diamond cubic Si, indium-chromium pair (In_Si–Crᵢ), charge 0, spin 5/2, about C3v symmetry, nucleus: Si with 4 Si at 2.32 to 2.42 Å and 1 Cr at 2.50 Å, 2.5 Å from the atom with the most spin, mean of 3 alike by PBEsol on HSE06 geometries (remark: the isotropic part lacks core polarization) => isotropic hyperfine interaction with the ²⁹Si nucleus 5.05 MHz, axial spin-dipolar term b of the ²⁹Si A-tensor (A∥ = a_iso + 2b) 1.04 MHz
4H-SiC, beryllium-oxygen pair (Be_Si–Oᵢ), 4H polytype, charge -1, spin 1/2, on the quasi-cubic site of Si, about Cs symmetry, nucleus: Si with 1 O at 1.67 Å and 3 C at 1.83 to 1.87 Å, 2.49 Å from the atom with the most spin by DD-PBE0 on HSE06 geometries (remark: the isotropic part lacks core polarization) => isotropic hyperfine interaction with the ²⁹Si nucleus -49.3 MHz, axial spin-dipolar term b of the ²⁹Si A-tensor (A∥ = a_iso + 2b) -2.26 MHz
alpha-quartz SiO2 [P3221], Cd on Si's site, charge -1, spin 1/2, about C1 symmetry, nucleus: Si with 4 O at 1.60 to 1.66 Å, 1.66 Å from the atom with the most spin by HSE06 hybrid DFT (remark: the isotropic part lacks core polarization) => isotropic hyperfine interaction with the ²⁹Si nucleus 39.0 MHz, axial spin-dipolar term b of the ²⁹Si A-tensor (A∥ = a_iso + 2b) -1.05 MHz
zinc blende SiGe [F4̄3m], mercury incorporated on the silicon sublattice (Hg_Si), an ordered alloy, charge +1, spin 3/2, about Td symmetry, nucleus: Si with 4 Ge at 2.40 Å, 7.87 Å from the atom with the most spin, mean of 12 alike by HSE06 hybrid DFT (remark: the ground state is unsure; probably depends on the cell's size; sensitive to the k-mesh; the isotropic part lacks core polarization) => isotropic hyperfine interaction with the ²⁹Si nucleus -1.41 MHz, axial spin-dipolar term b of the ²⁹Si A-tensor (A∥ = a_iso + 2b) -0.84 MHz
beta-Si₃N₄ [P6₃/m], carbon-hafnium pair (C_Si–Hf_Si), charge +1, spin 1/2, about C1 symmetry, nucleus: Si with 4 N at 1.70 to 1.77 Å, 3.28 Å from the atom with the most spin by r2SCAN on HSE06 geometries (remark: the isotropic part lacks core polarization) => isotropic hyperfine interaction with the ²⁹Si nucleus 5.47 MHz, axial spin-dipolar term b of the ²⁹Si A-tensor (A∥ = a_iso + 2b) -0.71 MHz
C [Fd3̄m], magnesium-silicon pair (Mg_C–Si_C), charge -1, spin 1/2, about Cs symmetry, nucleus: Si with 4 C at 1.83 to 1.94 Å and 1 Mg at 2.22 Å, part of the defect, 1.94 Å from the atom with the most spin by PBEsol on HSE06 geometries (remark: the isotropic part lacks core polarization) => isotropic hyperfine interaction with the ²⁹Si nucleus -3.73 MHz, axial spin-dipolar term b of the ²⁹Si A-tensor (A∥ = a_iso + 2b) -3.17 MHz
ZrSiO₄ [I4₁/amd], lanthanum-lanthanum pair (La_Zr–La_Zr), charge +2, spin 2, about C2 symmetry, nucleus: Si with 4 O at 1.60 to 1.65 Å, 1.65 Å from the atom with the most spin, mean of 2 alike by PBEsol on HSE06 geometries (remark: the defect's images may have set the spin's place; the isotropic part lacks core polarization) => isotropic hyperfine interaction with the ²⁹Si nucleus 5.19 MHz, axial spin-dipolar term b of the ²⁹Si A-tensor (A∥ = a_iso + 2b) -0.20 MHz